Simulation summary

| compound | space group | case | functional | remark | result |
|---|---|---|---|---|---|
| (100)-oriented Ir$_2$Zr$_2$La surface | I4/mmm | 9.0 Å film | DFT-HSE06 | - | workfunction 3.5 eV |
| ferruccite (NaBF$_4$) | - | (100) face, 3.4 Å film | HSE06@PBE | - | theoretical E$_g$ 9.8 eV |
| C11b AlCr$_2$ | I4/mmm | Mo$_{Cr}$ defect, 25% Mo | HISS | - | electronic DOS in a window of about ±0.4 eV centered on the Fermi energy 0.402 states/eV per atom |
| Co$_2$NiS$_4$ | I4$_1$/amd | - | DFT-r2SCAN | - | electronic DOS in a window of about ±0.4 eV centered on the Fermi energy 0.543 states/eV per atom |
| Cs2MgZnAg2S4 | C222 | - | optB88-vdW | - | average electron effective mass 0.37 m0 |
| In$_3$MgBa | I-4m2 | - | DFT-r2SCAN | - | unit-cell parameter a 4.835 angstrom; lattice parameter c 12.60 angstrom; ρ 5.706 g/cm^3; average nearest-neighbor distance 3.076 angstrom; shortest interatomic contact 2.873 angstrom |
| Ni$_5$Ta | P-1 | - | DFT-r2SCAN | - | unit-cell parameter a 3.543 angstrom; cell parameter along the b axis 4.410 angstrom; lattice parameter c 5.109 angstrom; ρ 11.41 g/cm^3; average nearest-neighbor distance 2.489 angstrom; avg. distance from Ta to its 12 NNs 2.551 angstrom |
| SrIn2SnO6 | R3 | neutral In vacancy (site 2 of 2), 40-atom cell, from the pure elements | SevenNet-l3i5 (machine-learned potential) | - | defect formation enthalpy ΔH$_f$ 6.6 eV |
| SiSTe | P-1 | Al$_{Si}$ defect, 1 in 12 | vdW-DF-cx | doubtful | total magnetic moment per cell 0.246 μB; maximum spin magnetic moment on a single atom 0.073 μB |
| (001)-oriented Cu$_3$Ni surface | Pmmn | 4.3 Å film | r2SCAN+rVV10 | - | surface energy 2.0 J/m^2 |
| In$_2$Ag$_4$Au$_3$ | C2/m | - | DFT-PBEsol | - | lowest zone-center optical phonon frequency (negative if imaginary) 49.58 cm^-1 |
| (100)-oriented InPd$_2$Y$_2$ surface | P4/mbm | 15.3 Å film | MS-B86bl | - | workfunction 3.1 eV |
| (111)-oriented Ga$_2$Ti$_6$O surface | Fm-3m | 18.5 Å film | DFT-HSE06 | - | theoretical E$_g$ 0.0 eV |
| (11-20)-oriented GaNiTlF$_6$ surface | P312 | 10.4 Å film | DFT-HSE06 | - | electron affinity (EA) 3.0 eV |
| Mg$_5$LaBaSi$_3$ | Imm2 | - | DFT-PBEsol | - | electronic DOS in a window of about ±0.4 eV centered on the Fermi energy 0.411 states/eV per atom; excess enthalpy over a mechanical mixture of P4mm La$_2$Mg$_5$Si$_3$ and P4mm Ba$_2$Mg$_5$Si$_3$ 20.38 meV/atom |
| CaGeO$_3$ perovskite | Pnma | Te$_{Ca}$ defect, 1 in 8 | DFT-HSE06 | - | theoretical maximum bandgap in the neighbourhood of the Fermi energy 2.714 eV; theoretical energy gap between occupied and unoccupied states 0.544 eV |
| TiAl3-type Pd3In | I4/mmm | V substituting for In, 1 in 8 | DFT-HSE06 | doubtful: it includes the strain energy of another functional's geometry | energy of substitution 0.9 eV |
| SnGa2O4 | Ama2 | neutral Sn vacancy, 42-atom cell | DFT-HSE06 | - | theoretical maximum bandgap in the neighbourhood of the Fermi energy 1.925 eV; theoretical energy gap between occupied and unoccupied states 1.925 eV |
| Cu$_3$Ni$_4$Ti | I4/mmm | - | DFT-r2SCAN | - | unit-cell parameter a 3.656 angstrom; lattice parameter c 13.56 angstrom; ρ 8.671 g/cm^3; average nearest-neighbor distance 2.478 angstrom; shortest interatomic contact 2.471 angstrom |
| ZnRh$_2$Mo | P4/mmm | neutral Zn$_{Mo}$ defect, 32-atom cell | BLYP | - | electronic DOS in a window of about ±0.4 eV centered on the Fermi energy 0.593 states/eV per atom |
| AgTl$_3$H$_4$ | Imm2 | - | EV93 | - | E$_{onset}$ (α = 10 μm⁻¹) 1.856 eV; reflectance (589 nm) 43.62 %; n at 589 nm 4.380; k at 589 nm 1.461; n at 193 nm 1.207; k at 193 nm 1.747 |
| (001)-oriented SnRuLa surface | C2/m | 5.0 Å film | DFT-HSE06 | doubtful: it includes the strain energy of another functional's geometry | surface energy 0.7 J/m^2 |
| Zr$_7$Sc | Immm | - | DFT-HSE06 | - | theoretical E$_g$ 0.0 eV |
| YbAgSe2 | P212121 | - | DFT-r2SCAN | doubtful: two programs disagree under PBEsol | electronic DOS in a window of about ±0.4 eV centered on the Fermi energy 2.799 states/eV per atom |
| In3Ga4AlAs8 | Cm | neutral In interstitial, 32-atom cell, from the pure elements | DFT (LDA) | doubtful: it includes the strain energy of another functional's geometry | defect formation enthalpy ΔH$_f$ 2.2 eV |
| PtCu3 | Pm-3m | - | DFT-PBEsol | - | electronic DOS in a window of about ±0.4 eV centered on the Fermi energy 0.479 states/eV per atom |
| Ni$_3$Fe$_2$Mn$_5$ | P4/mmm | - | SevenNet-l3i5 (machine-learned potential) | - | V/N 12 Å^3/atom |
| W3NbMo2Pt2 | I212121 | - | DFT-PBEsol | - | avg. distance from Nb to its 12 NNs 2.808 angstrom |
| Zn$_4$Mg$_3$S$_2$Se$_5$ | R3m | Sb$_{S}$ defect (next to 4 Zn), 1 in 6 | DFT-r2SCAN | - | energy of substitution 2.8 eV |
| InAl3B4As8 | Cm | S substituting for As (site 6 of 8), 1 in 24 | DFT-r2SCAN | - | unit-cell parameter a 6.531 angstrom; cell parameter along the b axis 3.759 angstrom; lattice parameter c 24.93 angstrom; mean dopant-site bond length (CN = 4) 2.608 angstrom; relative change in mean atomic volume 1.056 % |
| RbSr2TaO5 | Immm | (010) surface, 9.4 Å film | DFT-PBEsol | - | surface energy 1.1 J/m^2 |
| (100)-oriented PdZr$_2$Si$_2$ surface | Immm | 5.7 Å film | r2SCAN+SOC | - | workfunction 3.9 eV |